First-principles data

trigonal ordered Ge0.75Sn0.25 [P3m1, no. 156]
functional: r2SCAN meta-GGA
E_f: 0.07 eV/atom